Computed values

4-atom Zn cluster on the bare, p(2×2)-reconstructed Si(100) surface with buckled dimers, lowest flat-lying form / r²SCAN+rVV10 / minimum Zn-Zn interatomic distance in the cluster 2.44 Å / shortest distance to a surface Si atom 2.42 Å / Σq_Bader over the cluster atoms 0.78 e / net Hirshfeld spin moment of the cluster 0.0 μ_B / E_adh, frozen free-cluster reference (positive = bound) 6.26 eV